First-principles data

Zr substituting for Ta in CrTaSe4 (P-6m2) (1 in 4) was studied in rev-vdW-DF2 (remark: doubtful), where its lattice constant a equals 3.363 Å, its lattice constant c equals 12.75 Å, its mean distance from the doped site to its 6 nearest neighbours equals 2.649 Å and its change in volume per atom equals 1.760 %. rutile-type iridium(IV) oxide was studied in GGA-PBEsol, where its lattice constant a equals 4.472 Å, its lattice constant c equals 3.154 Å, its density equals 11.81 g/cm³, its mean distance to the nearest neighbour equals 1.953 Å and its shortest distance between two atoms equals 1.953 Å. Experimentally, IrO2 (P42/mnm) has a = 4.49, c = 3.14 Å (rutile) and a density of 11.66 g/cm³ (tetragonal).